{"formula": "Ca-Si co-doped h-BN-like AlN (16.7% Ca, 16.7% Si of cation sites), constrained to be planar", "case": "Al32Ca8Si8N48 SQS supercell, one configuration, coherent with wurtzite (0001) at +1% biaxial strain", "xc": "DFT-LDA", "remark": "not checked against measurements", "a-axis lattice constant [angstrom]": 3.193, "lattice constant c [angstrom]": 4.481}
{"formula": "SiO2 on the (001) surface of relaxed Si0.75Ge0.25", "case": "Ge atom (bonded to 2 Si at 2.40 to 2.45 Å and 1 Ge at 2.48 Å; 0.0 Å from the defect's centre; 1.0 Å into the Si0.75Ge0.25 from the interface) at a Ge dangling bond (backed by two Si and one Ge) (charge -1; 1.0 Å into the Si0.75Ge0.25 from the interface) in a stack", "xc": "r²SCAN ΔSCF on HSE06 geometries", "remark": "atoms' shifts narrowly missed their lab check; one small model of the interface; the alloy is an ordered stand-in", "shift in the germanium 2p core-electron binding energy from its mean inside the pristine Si0.75Ge0.25 [eV]": -1.49}